Cd2GeAs4 [Pnma, no. 62], Cu_Ge center, 1 in 4; r²SCAN; lattice parameter a: 7.284 angstrom; lattice parameter b: 7.466 angstrom; unit-cell edge length c: 12.64 angstrom; average bond length at the dopant site (4 nearest neighbors): 2.385 angstrom; relative variation of the volume per atom: -1.009 %
Co5Nb [F-43m, no. 216], Mo_Nb center, 1 in 4; r²SCAN (remark: doubtful); lattice parameter a: 6.584 angstrom; average bond length at the dopant site (16 nearest neighbors): 2.742 angstrom; relative variation of the volume per atom: -0.735 %
In4Cu [C2/m, no. 12]; r²SCAN; lattice parameter a: 8.892 angstrom; lattice parameter b: 8.892 angstrom; unit-cell edge length c: 5.874 angstrom
Zr2NiAsP [P63/mmc]; r²SCAN; lattice parameter a: 3.793 angstrom; unit-cell edge length c: 13.43 angstrom
Co4FeZr [F-43m, no. 216]; r²SCAN; lattice parameter a: 6.737 angstrom
CdRu2La2 [Immm, no. 71]; r²SCAN; lattice parameter a: 4.674 angstrom; lattice parameter b: 5.847 angstrom; unit-cell edge length c: 8.460 angstrom; density: 8.509 g/cc; avg. NN distance rNN: 2.772 angstrom; mean nearest-neighbour (NN) distance of cadmium for a coordination number of 4: 2.858 angstrom
RbBS<sub>3</sub> [P2<sub>1</sub>/c], K-for-Rb substitution, 1-in-8 replacement; HSE06; lattice parameter a: 7.193 angstrom; lattice parameter b: 11.98 angstrom; unit-cell edge length c: 5.847 angstrom; average bond length at the dopant site (11 nearest neighbors): 3.602 angstrom; relative variation of the volume per atom: -0.703 %
Ir3Y2Si5 [C2/c, no. 15], Pb_Si center (site 1 of 3), 1 in 20; r²SCAN; lattice parameter a: 12.99 angstrom; lattice parameter b: 9.925 angstrom; unit-cell edge length c: 5.836 angstrom; average bond length at the dopant site (4 nearest neighbors): 2.645 angstrom; relative variation of the volume per atom: 1.862 %
Al5In3P6As2 [Pm, no. 6]; r²SCAN; lattice parameter a: 6.966 angstrom; lattice parameter b: 4.020 angstrom; unit-cell edge length c: 13.30 angstrom
K2NaYI6 [R3], Br substituting for I (site 2 of 2), 1 in 18; HSE06; lattice parameter a: 8.446 angstrom; unit-cell edge length c: 21.37 angstrom; average bond length at the dopant site (4 nearest neighbors): 3.178 angstrom; relative variation of the volume per atom: -1.139 %
MnLi2Br4 [Cmmm, no. 65], Cd_Li center, 1 in 8; r²SCAN; lattice parameter a: 7.976 angstrom; lattice parameter b: 11.20 angstrom; unit-cell edge length c: 3.909 angstrom; average bond length at the dopant site (6 nearest neighbors): 2.975 angstrom; relative variation of the volume per atom: 4.763 %
Ga9Cu2Y3 [C2/m, no. 12]; r²SCAN; lattice parameter a: 12.83 angstrom; lattice parameter b: 9.851 angstrom; unit-cell edge length c: 4.162 angstrom
Tl2LaP2S7 [C2/m, no. 12], Zn_Tl center (3-fold site), 12.5% Zn; r²SCAN; lattice parameter a: 20.91 angstrom; lattice parameter b: 6.780 angstrom; unit-cell edge length c: 9.681 angstrom; average bond length at the dopant site (3 nearest neighbors): 2.240 angstrom; relative variation of the volume per atom: 2.102 %
Sn3Sb2Se6 [P-31m, no. 162], Cu_Sn center (site 2 of 2), 1 in 9; r²SCAN; lattice parameter a: 7.056 angstrom; unit-cell edge length c: 7.230 angstrom; average bond length at the dopant site (6 nearest neighbors): 2.785 angstrom; relative variation of the volume per atom: -2.190 %
Rh6HfSb [P4/mmm, no. 123], Ag_Rh center (site 2 of 2), 1 in 24; r²SCAN; lattice parameter a: 5.543 angstrom; unit-cell edge length c: 3.953 angstrom; average bond length at the dopant site (12 nearest neighbors): 2.819 angstrom; relative variation of the volume per atom: 0.741 %
Mn13Si3 [Pm-3m, no. 221], Mg_Mn center (site 2 of 4), 1 in 26; r²SCAN (remark: doubtful: the cells may be in different spin or electronic states, so their differences needn't come from the stated change); lattice parameter a: 5.918 angstrom; average bond length at the dopant site (8 nearest neighbors): 2.653 angstrom; relative variation of the volume per atom: 11.10 %
NiCrP [P-62m, no. 189]; r²SCAN; lattice parameter a: 5.952 angstrom; unit-cell edge length c: 3.503 angstrom
AgErTe2 [P-421m, no. 113]; PBEsol; lattice parameter a: 6.910 angstrom; density: 7.789 g/cc; avg. NN distance rNN: 2.872 angstrom; minimum interatomic distance: 2.839 angstrom; vs experimental value: density 7.6 g/cm³ (tetragonal, AgGdTe2 type, single crystal, X-ray)
stannite-type ZnCu2SiTe4, B_Si center, 1 in 4; r²SCAN; lattice parameter a: 5.919 angstrom; unit-cell edge length c: 11.84 angstrom; average bond length at the dopant site (4 nearest neighbors): 2.328 angstrom; relative variation of the volume per atom: -2.480 %
Ta2Nb3VN6 [P-6m2], Sn substituting for Nb (site 2 of 2), 1 in 12; r²SCAN; lattice parameter a: 2.942 angstrom; unit-cell edge length c: 16.67 angstrom; average bond length at the dopant site (6 nearest neighbors): 2.334 angstrom; relative variation of the volume per atom: 1.007 %
SnAuPt6 [P4/mmm, no. 123]; r²SCAN; lattice parameter a: 4.003 angstrom; unit-cell edge length c: 8.005 angstrom
MgScCo4B4 [P4/mmm]; r²SCAN; lattice parameter a: 3.456 angstrom; unit-cell edge length c: 8.258 angstrom
Cd3O2S [Cc]; HSE06; lattice parameter a: 6.499 angstrom; lattice parameter b: 11.37 angstrom; unit-cell edge length c: 6.459 angstrom
Pt4Ti3Si4 [C2/m, no. 12], Sn_Si center (next to 6 Pt and 3 Ti), 1 in 12; r²SCAN; lattice parameter a: 7.878 angstrom; lattice parameter b: 12.72 angstrom; unit-cell edge length c: 3.931 angstrom; average bond length at the dopant site (9 nearest neighbors): 2.746 angstrom; relative variation of the volume per atom: 2.418 %
Ti3HfO8 [Cm, no. 8]; r²SCAN; lattice parameter a: 10.55 angstrom; lattice parameter b: 3.844 angstrom; unit-cell edge length c: 7.650 angstrom
Mg3BN3 [P4/mmm], Cu substituting for Mg (5-fold site), 1 in 24; r²SCAN; lattice parameter a: 3.081 angstrom; unit-cell edge length c: 7.816 angstrom; average bond length at the dopant site (5 nearest neighbors): 2.283 angstrom; relative variation of the volume per atom: -0.624 %
Al2Ru [I4/mmm, no. 139], Rh_Al center, 1 in 18; r²SCAN; lattice parameter a: 3.069 angstrom; unit-cell edge length c: 8.798 angstrom; average bond length at the dopant site (14 nearest neighbors): 2.818 angstrom; relative variation of the volume per atom: 0.672 %
Al12W [Im-3, no. 204], Cd_W center, 1 in 4; r²SCAN; lattice parameter a: 7.567 angstrom; average bond length at the dopant site (12 nearest neighbors): 2.854 angstrom; relative variation of the volume per atom: 1.120 %
Cd3MgTe4 [I-42m, no. 121], In_Cd center (site 1 of 2), 1 in 12; r²SCAN; lattice parameter a: 6.584 angstrom; unit-cell edge length c: 13.04 angstrom; average bond length at the dopant site (4 nearest neighbors): 2.964 angstrom; relative variation of the volume per atom: 1.168 %
SnZnAsSb [I212121, no. 24]; r²SCAN; lattice parameter a: 6.096 angstrom; lattice parameter b: 6.098 angstrom; unit-cell edge length c: 12.21 angstrom
LaCu2GaGe [I4mm], Sn substituting for Ga, 1 in 5; r²SCAN; lattice parameter a: 4.269 angstrom; unit-cell edge length c: 10.17 angstrom; average bond length at the dopant site (5 nearest neighbors): 2.649 angstrom; relative variation of the volume per atom: 1.785 %
Cu7LaO12 [Im-3, no. 204], Cd_Cu center (6-fold site), 1 in 14; r²SCAN; lattice parameter a: 7.368 angstrom; average bond length at the dopant site (6 nearest neighbors): 2.167 angstrom; relative variation of the volume per atom: 3.272 %